Calculated properties

## orthorhombic FeCoPt (No. 44)
PBEsol results
remark: without LO-TO splitting
top zone-centre optical mode: 243 1/cm

## M-type gadolinium tantalate (No. 15), (110) surface plane, 4.8 Å thick film
PBEsol results
calculated E_gap: 2.9 eV

## trigonal Ga3N2As (No. 156), silicon on the gallium site (Si(Ga)) (site 3 of 6), on 1 of 18 sublattice sites
HSE06 results
mean density of states in a window of roughly ±0.4 eV centred on EF: 0.106 states/eV per atom

## Ti7Bi (I4/mmm), neutral Ti vacancy (next to 4 Bi and 8 Ti), 32-atom cell, Bi-rich
HSE06 results
remark: doubtful: it includes the strain energy of another functional's geometry
E_f: 0.6 eV

## trigonal Sc2Ir3Ga (No. 164), (10-10) surface plane, 11.5 Å thick film
HSE06 results
remark: doubtful: it includes the strain energy of another functional's geometry
surface energy σ: 2.4 J m-2

## triclinic TlCr3Se5 (No. 2)
PBEsol results
cell length a: 3.624 angstrom
b lattice parameter: 10.08 angstrom
cell length c: 11.21 angstrom

## hexagonal KCuTe (No. 187), (11-20) surface plane, 15.4 Å thick film
HLE16 results
calculated E_gap: 2.2 eV

## Au3Ag2In2 (P-1), (001) surface, 6.6 Å film
r2SCAN results
remark: doubtful
mean density of states in a window of roughly ±0.2 eV centred on EF: 0.365 states/eV per atom

## hexagonal CaCuSb (No. 194), (11-20) surface plane, 6.6 Å thick film
PBEsol+D3 results
remark: doubtful: it includes the strain energy of another functional's geometry
surface energy σ: 1.3 J m-2

## RhCu5 (P4/mmm), (110) surface, 5.5 Å film
r2SCAN results
average nearest-neighbor distance ⟨dNN⟩: 2.484 angstrom
z_max − z_min of the slab's atomic positions: 3.745 angstrom
shortest nearest-neighbor distance: 2.448 angstrom

## hexagonal GdCo4B (No. 191), neutral vacancy on the cobalt sublattice (V(Co)) (6-fold site), calculated in a cell of 36 atoms
BEEF-vdW results
mean density of states in a window of roughly ±0.4 eV centred on EF: 1.130 states/eV per atom
spin polarisation of the electronic states near the Fermi level: -48.46 %
net spin magnetization integrated over the cell: 60.09 μ_B
largest on-site spin moment: 6.696 μ_B

## tetragonal BiOBr (P4/nmm), sheet, 1 layer
r²SCAN+D3(BJ) results
E_vac − E_CBM: 4.7 eV

## YCo2Ni2Sn6 (Fmm2)
MACE-MPA-0 (machine-learned potential) results
mean atomic volume: 19 Å^3/atom

## orthorhombic Sr3MgIn (No. 63)
r2SCAN results
mean density of states in a window of roughly ±0.2 eV centred on EF: 0.636 states/eV per atom

## SrAuAs (P-6m2)
r2SCAN results
mean atomic volume: 25 Å^3/atom

## hexagonal Zr6GeBi2 (No. 189), (10-10) surface plane, 13.2 Å thick film
HSE06 results
WF: 3.7 eV

## trigonal ZrTiMn4 (No. 164), (10-10) surface plane, 8.3 Å thick film
HSE06 results
remark: doubtful: it includes the strain energy of another functional's geometry
surface energy σ: 2.5 J m-2

## trigonal SnSi3C2Ge2 (No. 156), neutral vacancy on the carbon sublattice (V(C)) (site 1 of 4), calculated in a cell of 48 atoms
r²SCAN+D3(BJ) results
mean density of states in a window of roughly ±0.4 eV centred on EF: 0.170 states/eV per atom

## cubic V2Pd (No. 227)
r2SCAN results
cell length a: 6.891 angstrom

## HfNbTi2O8 (Pmm2)
HISS results
mean density of states in a window of roughly ±0.4 eV centred on EF: 0.204 states/eV per atom

## trigonal HfZr2SiC4 (No. 156), (11-20) surface plane, 6.9 Å thick film
PBEsol results
valence band maximum below the vacuum level: 3.2 eV

## CaAgAuGeS4 (C2)
BLYP results
remark: doubtful: it includes the strain energy of another functional's geometry
CaAg2GeS4–CaAu2GeS4 mixing energy (I222 endmembers as reference): 3.040 meV atom⁻¹

## triclinic BaSb (No. 2)
PBEsol results
mean density of states in a window of roughly ±0.4 eV centred on EF: 0.347 states/eV per atom

## monoclinic Sb6STe8 (No. 8)
MS0 results
remark: doubtful: it includes the strain energy of another functional's geometry
formation energy from the elements: -0.1 eV/atom